Al3AsSb2 (space group I-4m2) by LDA -> m_h* (harmonic average over directions) 0.170 m0
ordered LaRu3Si0.5Ge1.5 (space group No. 187), biaxially strained by -1.2% in the (0001) plane by GGA-PBEsol -> out-of-plane strain normal to (0001) 0.971 %